When SnSi₃ in P2/m (lattice fixed to that of GeSi₃) is calculated with PBEsol, the density of states within about 0.2 eV of the Fermi level is 0.095 states/eV per atom.